Simulation summary

orthorhombic cobalt phosphosulfide(010) surface in Pmn21, no. 31, thickness t = 13.1 Å
functional: MACE-MPA-0 (machine-learned potential)
specific surface energy: 1.21 J/m2